Computed values

- LiMgP (space group #215): HSEsol magnetic moment 0.00 μ_B/atom
- NdRu₂Zn₂B (space group #123): GGA-PBE ΔHf -0.36 eV per atom
- Mn₂FeSn (space group #11): GGA-PBE ρ 8.25 g/cm^3, energy relative to the most stable decomposition products 114 meV atom⁻¹, atomization energy per atom 3.86 eV per atom, electronic density of states at the Fermi level N(EF) 0.68 per eV per atom
- TiNbRu2As2 (space group P-4m2): GGA-PBEsol ρ 8.09 g/cm^3, electronic density of states at the Fermi level N(EF) 1.08 per eV per atom
- Sr2CrOsO6 (space group R-3): r²SCAN calculated direct gap Eg^dir 1.45 eV
- YPdAs (space group #62): r²SCAN calculated band gap 0.00 eV
- LiTaWO₆ (space group #12): r²SCAN magnetic moment 0.00 μ_B/atom
- RbBa₂Ta₃O₁₀ (space group #107): r²SCAN ρ 6.88 g/cm^3, energy relative to the most stable decomposition products 61 meV atom⁻¹, atomization energy per atom 6.67 eV per atom